DFT results

Y on Al's site next to interstitial N in wurtzite AlN (P63mc) (charge +2, spin 1/2, about C1 symmetry, nucleus: Al with 4 N at 1.83 to 2.00 Å, 2.49 Å from the atom with the most spin) was studied in DFT-HSE06 (remark: the isotropic part lacks core polarization), where its ²⁷Al isotropic hyperfine coupling constant equals 20.4 MHz and its ²⁷Al dipolar hyperfine coupling b (A∥ = a_iso + 2b) equals 4.59 MHz.
Within DFT-HSE06, the Mg_Al–Si_Al center in θ-Al2O3 (charge +1, spin 1/2, on the Al site with 4 O at a mean 1.77 Å and the Al site with 6 O at a mean 1.93 Å, about C1 symmetry, nucleus: Al with 4 O at 1.73 to 1.83 Å, 1.83 Å from the atom with the most spin) (remark: HSE06, which gave the structure, may spread the hole too far; the isotropic part lacks core polarization) is found to have a ²⁷Al isotropic hyperfine coupling constant of -22.8 MHz and a ²⁷Al dipolar hyperfine coupling b (A∥ = a_iso + 2b) of 1.25 MHz.